Formula  Symmetry  Method  Volume [Å³ per atom]
MgCd5S4Te2  P1  r2SCAN meta-GGA  27.9
zinc-blende beryllium sulphide  F-43m, No. 216  r2SCAN meta-GGA  14.5
Ti2ZnAl  P4/mmm  r2SCAN meta-GGA  15.6
KNa2BP2  I4/mmm, No. 139  r2SCANh  25.6
ScAu4Zn3  P4/mmm, No. 123  N12  16.5
chalcopyrite zinc tin phosphide  -  PET-OMat-S+D3(BJ) (machine-learned potential)  22.3
Ba4N2HI  R-3m  DFT (PBEsol)  26.7
Ir3CuAl4  P4/mmm  DFT (PBEsol)  13.2